Computed values

Task: estimate the r2SCAN+rVV10 result for the reaction O-H* + SiMe3(OEt) → O-SiMe2(OEt)* + CH4 (first ligand exchange) on α-cristobalite SiO2(101) surface with a single-silanol density of 4.9 nm⁻² (1.63 nm² surface cell) (remark: this method missed its lab check on barriers).
Answer: activation energy from the adsorbed state 1.95 eV, TS energy vs. separated reactants 1.08 eV, reverse activation energy from the adsorbed products 3.24 eV and energetic span of the reaction path, desorption included (largest rise from any state to a later one) 1.95 eV